We ran r2SCAN meta-GGA on ScZn11Ge (C2/m) and found that its hyperbolic bandwidth is 0.00 eV and its average interband contribution to Im(ε) in the 800–2500 nm range is 57.
We ran r2SCAN meta-GGA on tetragonal Ni2IrGa3 (P4/mmm) and found that its hyperbolic bandwidth is 0.00 eV and its average interband contribution to Im(ε) in the 800–2500 nm range is 21.
We ran r2SCAN meta-GGA on tetragonal ScFe2B2 (I4/mmm) and found that its hyperbolic bandwidth is 0.00 eV and its average interband contribution to Im(ε) in the 800–2500 nm range is 34.
When Ca2Ga3Al2 (C2/m) is calculated with r2SCAN meta-GGA, the hyperbolic bandwidth is 0.00 eV and the average interband contribution to Im(ε) in the 800–2500 nm range is 37.
When monoclinic Mg3RhBi (Pm) is calculated with r2SCAN meta-GGA, the hyperbolic bandwidth is 0.00 eV and the average interband contribution to Im(ε) in the 800–2500 nm range is 37.
When orthorhombic Y2Ni4Sn3 (Cmce) is calculated with r2SCAN meta-GGA, the hyperbolic bandwidth is 0.00 eV and the average interband contribution to Im(ε) in the 800–2500 nm range is 39.
We ran r2SCAN meta-GGA on tetragonal Pd4Pt5Al4 (I4/m) and found that its hyperbolic bandwidth is 0.00 eV and its average interband contribution to Im(ε) in the 800–2500 nm range is 45.
We ran r2SCAN meta-GGA on tetragonal BaCaLa2Ni (P4/mmm) and found that its hyperbolic bandwidth is 0.00 eV and its average interband contribution to Im(ε) in the 800–2500 nm range is 34.
When monoclinic Ca3Zn2Al4 (C2/m) is calculated with r2SCAN meta-GGA, the hyperbolic bandwidth is 0.00 eV and the average interband contribution to Im(ε) in the 800–2500 nm range is 30.
When monoclinic Sc3ZrO6 (P21/m) is calculated with r2SCAN meta-GGA, the hyperbolic bandwidth is 0.75 eV and the average interband contribution to Im(ε) in the 800–2500 nm range is 2.3.
We ran r2SCAN meta-GGA on ZrTiZn6 (P-6m2) and found that its hyperbolic bandwidth is 0.00 eV and its average interband contribution to Im(ε) in the 800–2500 nm range is 33.
We ran r2SCAN meta-GGA on orthorhombic Mg14ZnSn (Amm2) and found that its hyperbolic bandwidth is 0.00 eV and its average interband contribution to Im(ε) in the 800–2500 nm range is 84.
When trigonal LaMgIr2Ga2 (P-3m1) is calculated with r2SCAN meta-GGA, the hyperbolic bandwidth is 0.00 eV and the average interband contribution to Im(ε) in the 800–2500 nm range is 34.
We ran r2SCAN meta-GGA on monoclinic Mg3In4Ga (C2/m) and found that its hyperbolic bandwidth is 0.00 eV and its average interband contribution to Im(ε) in the 800–2500 nm range is 71.
When tetragonal Sc3ZrGa12 (P4/mmm) is calculated with r2SCAN meta-GGA, the hyperbolic bandwidth is 0.00 eV and the average interband contribution to Im(ε) in the 800–2500 nm range is 28.
When Ca4PdAg (C2/c) is calculated with r2SCAN meta-GGA, the hyperbolic bandwidth is 0.00 eV and the average interband contribution to Im(ε) in the 800–2500 nm range is 36.
When tetragonal Sc2PdAl (P4/mmm) is calculated with r2SCAN meta-GGA, the hyperbolic bandwidth is 0.00 eV and the average interband contribution to Im(ε) in the 800–2500 nm range is 32.
When orthorhombic CaMg4Ir (Pmma) is calculated with r2SCAN meta-GGA, the hyperbolic bandwidth is 0.00 eV and the average interband contribution to Im(ε) in the 800–2500 nm range is 43.
We ran r2SCAN meta-GGA on rhombohedral Sc4NiPd2Zn (R-3m) and found that its hyperbolic bandwidth is 0.00 eV and its average interband contribution to Im(ε) in the 800–2500 nm range is 17.
When tetragonal LaPtZnGe2 (I-4m2) is calculated with r2SCAN meta-GGA, the hyperbolic bandwidth is 0.00 eV and the average interband contribution to Im(ε) in the 800–2500 nm range is 26.
We ran r2SCAN+rVV10 on rhombohedral BaSrPdAl (R3m) and found that its hyperbolic bandwidth is 0.00 eV and its average interband contribution to Im(ε) in the 800–2500 nm range is 32.
When orthorhombic PrPd2Si (Pnma) is calculated with r2SCAN meta-GGA, the hyperbolic bandwidth is 0.00 eV and the average interband contribution to Im(ε) in the 800–2500 nm range is 32.
We ran r2SCAN meta-GGA on monoclinic Sc2Pt2Ga (C2/c) and found that its hyperbolic bandwidth is 0.00 eV and its average interband contribution to Im(ε) in the 800–2500 nm range is 43.
We ran r2SCAN meta-GGA on tetragonal RhPdZn2 (P4/mmm) and found that its hyperbolic bandwidth is 0.00 eV and its average interband contribution to Im(ε) in the 800–2500 nm range is 20.